First-principles data

restructured form of amorphous HfO2 with F, recoil ejection of HfF4 from the surface, kick along the outward normal to the group HfF4 as a whole with ligands that it shared with its neighbours, which has 2 Hf-O and 3 F-Hf bonds to the surface and whose Hf lies 1.90 Å below the highest atom, 1.19 nm² cell at 0 K by r2SCAN (remark: a learned potential made the glass) → mean length of its Hf-O bonds to the surface (before the kick) 2.02 Å, mean length of its F-Hf bonds to the surface (before the kick) 2.08 Å, mean Hf-F bond length within the group (before the kick) 2.07 Å, total Bader charge of the group (before the kick) -0.20 e, Bader charge of the kicked Hf (before the kick) 2.71 e, mean Bader charge of the Hf bonded to it (before the kick) 2.67 e